Computed values

Co(0001) (clean surface), C atom (bonded to H and 2 C, and to Co of the surface; one of 2 alike) of intact adsorbed pyrrole, coverage 1.19 per nm²; RPBE ΔSCF on r2SCAN+rVV10 geometries (remark: not checked against measurements); core-level C 1s binding-energy shift (relative to C bonded to H and 2 C in gaseous pyrrole, after adding the adsorbate-free surface's work function): -0.59 eV
formation of W(SiH3)(OH)Cl4 from WOCl4 and SiH4 via gas-phase addition; transition-state theory with Eckart tunneling on ωB97M-V//ωB97X-D3(BJ) (remark: not checked against measurements; may be far slower at low pressure); log10 of the rate constant in cm³ molecule⁻¹ s⁻¹ (100 °C, high-pressure limit): -41.4; log10 of the rate constant in cm³ molecule⁻¹ s⁻¹ (200 °C, high-pressure limit): -35.6; log10 of the rate constant in cm³ molecule⁻¹ s⁻¹ (300 °C, high-pressure limit): -31.7; log10 of the rate constant in cm³ molecule⁻¹ s⁻¹ (400 °C, high-pressure limit): -28.9
a 6-atom Au cluster on bare GaAs(110), lowest form found, unreacted with the surface; DFT (PBEsol) (remark: the same calculation in r2SCAN+rVV10 missed its lab check; the flat form isn't level); binding energy per atom against isolated adatoms (positive if bound): 0.65 eV; energy per atom relative to the bulk metal: 0.58 eV; binding energy per atom against free atoms (positive if bound): 3.16 eV; energy to split into adsorbed clusters of 4 and 2 atoms: 0.58 eV; energy to split into adsorbed clusters of 3 and 3 atoms: 0.23 eV
2H-tungsten diselenide, Ag interstitial defect; HSE06 hybrid DFT (remark: a lower state may be missing; a less sure level; may be too deep; less sure for a partly filled d or f shell; this method missed its lab check); transition level above valence band (+1/0): 1.35 eV; transition level below conduction band (+1/0): 0.16 eV
AlSb (space group F-43m), Be on Al's site, charge -1, no free-carrier scattering; r2SCAN + T-matrix and Boltzmann transport (remark: this method missed its lab check on dopants that give free carriers; the defect's scattering is probably a little low); lattice thermal conductivity at 300 K (1e17 defects/cm³): 62.8 W/(m K); lattice thermal conductivity at 300 K (1e18 defects/cm³): 62.5 W/(m K); lattice thermal conductivity at 300 K (1e19 defects/cm³): 60.1 W/(m K); lattice thermal conductivity at 300 K (1e20 defects/cm³): 46.9 W/(m K); lattice thermal conductivity at 300 K (1e21 defects/cm³): 25.5 W/(m K)
gas-phase reaction [BH2(OtBu)]2 → 2 BH2(OtBu); ωB97M(2)//PBE0-D3(BJ) (remark: not checked against measurements); dissociation enthalpy at 298 K: 47.2 kJ/mol
amorphous SiO2 surface bearing 4.1 OH groups per nm², pentakis(dimethylamido)tantalum adsorbed on a full inhibitor layer of bis(dimethylamino)dimethylsilane (bound by SiMe2(NMe2)2 + H* → SiC4H12N* + C2H7N; 2.1 per nm²), less one molecule per cell,, 1.45 nm² cell; transition-state theory on HSE06-D3(BJ)//r2SCAN+rVV10 (remark: not checked against measurements; one patch of a glass that a learned potential made; the reference layer relaxed to a lower form; the slab has a lower form; with estimated vibrations); Arrhenius activation energy of molecular desorption (250 °C): 0.85 eV; log10 of the rate constant of molecular desorption in s⁻¹ (150 °C): 9.5; log10 of the rate constant of molecular desorption in s⁻¹ (250 °C): 11.4; log10 of the rate constant of molecular desorption in s⁻¹ (350 °C): 12.7
anatase (titania), Zn substituting for Ti; DD-RSH-CAM (remark: this charge state isn't settled); distance from the Zn atom to its nearest neighbour, O (charge -2): 2.04 Å; displacement of the Zn atom from the lattice site (charge -2): 0.00 Å